Calculated properties

## orthorhombic SiSO (space group I2_12_12_1)
PET-OMAD-S (machine-learned potential) results
remark: doubtful: the cell and its end members may not have kept one structure
E_mix (ref. SiS2 and SiO2, both I-42d): 89.10 meV per atom

## monoclinic Si2SO3 (space group C2)
PET-OMAD-S (machine-learned potential) results
E_mix (ref. SiS2 and SiO2, both I-42d): 56.38 meV per atom

## monoclinic Si2S3O (space group C2)
BLYP results
remark: doubtful: it includes the strain energy of another functional's geometry
E_mix (ref. SiS2 and SiO2, both I-42d): 69.31 meV per atom